the complex-formation equilibrium Sc(C₃H₂O₄)(H₂O)₄⁺ + C₃H₂O₄²⁻ = Sc(C₃H₂O₄)₂(H₂O)₂⁻ + 2 H₂O in aqueous medium (ligand, in any protonation state: malonate) was studied in LC-ωPBE-D3(BJ)/SMD//B3LYP-D4 with no outer waters (remark: the same calculation in ωB97M-V/SMD missed its lab check; the method's mean absolute error on like measurements is 10.4 log units), where its log10 of the binding constant at 25 °C equals 17.2. [Co(H₂O)₆]²⁺ + C₆H₁₅NO₃ = [Co(C₆H₁₅NO₃)(H₂O)₂]²⁺ + 4 H₂O (aqueous) (ligand, in any protonation state: triethanolamine) was studied in ωB97M-V/SMD//B3LYP-D4 with 12 explicit outer waters (remark: this method missed its lab check; the method's mean absolute error on like measurements is 2.5 log units), where its log10 of the binding constant at 25 °C equals 7.5 and its standard Gibbs energy of reaction at 25 °C equals -42.6 kJ/mol. [Co(C₃H₄N₂)₂(H₂O)₄]²⁺ + C₃H₄N₂ ⇌ [Co(C₃H₄N₂)₃(H₂O)₃]²⁺ + H₂O in water (ligand, in any protonation state: imidazole) was studied in ωB97M-V/SMD//B3LYP-D4 with no outer waters (remark: this method missed its lab check; the method's mean absolute error on like measurements is 9.3 log units), where its log10 of the binding constant at 25 °C equals 1.6 and its standard Gibbs energy of reaction at 25 °C equals -9.1 kJ/mol. Within r²SCAN-D4/SMD//B3LYP-D4 with 12 explicit outer waters, the displacement of 2 H₂O from [Ce(C₅H₇O₂)(H₂O)₆]²⁺(aq) by C₅H₇O₂⁻(aq) to form [Ce(C₅H₇O₂)₂(H₂O)₄]⁺(aq) (ligand, in any protonation state: acetylacetonate) (remark: the same calculation in ωB97M-V/SMD missed its lab check; the method's mean absolute error on like measurements is 2.9 log units; Ce's f orbital was held fixed, which can move it by several kJ/mol) is found to have a log10 of the binding constant at 25 °C of 8.9. [Hg(C₂H₇NO)(H₂O)₃]²⁺ + C₂H₇NO = [Hg(C₂H₇NO)₂]²⁺ + 3 H₂O (aqueous) (ligand, in any protonation state: ethanolamine) was studied in PBE0-D3(BJ)/SMD//B3LYP-D4 with no outer waters (remark: the same calculation in ωB97M-V/SMD missed its lab check; the method's mean absolute error on like measurements is 10.0 log units), where its log10 of the binding constant at 25 °C equals 16.8. aqueous complex formation ([Ba(H₂O)₉]^2+ + C₂H₃O₂^- = [Ba(C₂H₃O₂)(H₂O)₈]^+ + H₂O) (ligand, in any protonation state: acetate) was studied in r²SCAN-D4/SMD//B3LYP-D4 with 12 explicit outer waters (remark: the same calculation in ωB97M-V/SMD missed its lab check; the method's mean absolute error on like measurements is 2.9 log units), where its log10 of the binding constant at 25 °C equals 3.4. the aqueous equilibrium [Mo(H2O)6]³⁺ + C6H4O2²⁻ ⇌ [Mo(C6H4O2)(H2O)4]⁺ + 2 H2O (ligand, in any protonation state: catecholate) was studied in ωB97M-V/C-PCM//B3LYP-D4 with no outer waters (remark: the same calculation in ωB97M-V/SMD missed its lab check; a structure keeps a stray imaginary mode), where its log10 of the binding constant at 25 °C equals 58.1. [Ni(C₃H₄N₂)₂(H₂O)₄]²⁺ + C₃H₄N₂ ⇌ [Ni(C₃H₄N₂)₃(H₂O)₃]²⁺ + H₂O in water (ligand, in any protonation state: imidazole) was studied in ωB97M-V/C-PCM//B3LYP-D4 with no outer waters (remark: the same calculation in ωB97M-V/SMD missed its lab check), where its log10 of the binding constant at 25 °C equals 4.7. the addition of one C₂H₄NO₂⁻ ligand to [Pb(C₂H₄NO₂)(H₂O)₃]⁺ in water to form neutral [Pb(C₂H₄NO₂)₂] with loss of 3 H₂O (ligand, in any protonation state: glycinate) was studied in DLPNO-CCSD(T)/CBS//B3LYP-D4 plus ωB97M-V/SMD solvation with no outer waters (remark: the same calculation in ωB97M-V/SMD missed its lab check; the method's mean absolute error on like measurements is 9.5 log units), where its log10 of the binding constant at 25 °C equals 11.2. the reaction [Pd(C₂H₃O₂)(H₂O)₃]⁺ + C₂H₃O₂⁻ ⇌ [Pd(C₂H₃O₂)₂(H₂O)₂] + H₂O in water (ligand, in any protonation state: acetate) was studied in LC-ωPBE-D3(BJ)/SMD//B3LYP-D4 with no outer waters (remark: the same calculation in ωB97M-V/SMD missed its lab check; the method's mean absolute error on like measurements is 10.4 log units), where its log10 of the binding constant at 25 °C equals 10.5. [Cu(H₂O)₆]²⁺ + C₁₀H₈N₂ = [Cu(C₁₀H₈N₂)(H₂O)₄]²⁺ + 2 H₂O (aqueous) (ligand, in any protonation state: 2,2′-bipyridine) was studied in r²SCAN-D4/SMD//B3LYP-D4 with no outer waters (remark: the same calculation in ωB97M-V/SMD missed its lab check; the method's mean absolute error on like measurements is 10.1 log units), where its log10 of the binding constant at 25 °C equals 17.8. the aqueous equilibrium [Mn(C3H4N2)(H2O)5]²⁺ + C3H4N2 ⇌ [Mn(C3H4N2)2(H2O)5]²⁺ (ligand, in any protonation state: pyrazole) was studied in ωB97M-V/SMD//B3LYP-D4 with no outer waters (remark: this method missed its lab check; the method's mean absolute error on like measurements is 9.3 log units), where its log10 of the binding constant at 25 °C equals -3.0 and its standard Gibbs energy of reaction at 25 °C equals 17.1 kJ/mol.